Calculated properties

Crystal & System & Functional & Remark & Segregation energy from substitutional solution in the RhAl bulk (negative when the solute is bound) [eV] \\
\hline
chlorine atom replacing aluminum at the Σ3 [1-10](112) symmetric tilt grain boundary in RhAl of CsCl type & segregation site: most compressed Al, boundary area per solute atom = 0.87 nm² & DFT (r2SCAN) & not checked against measurements & 0.00 \\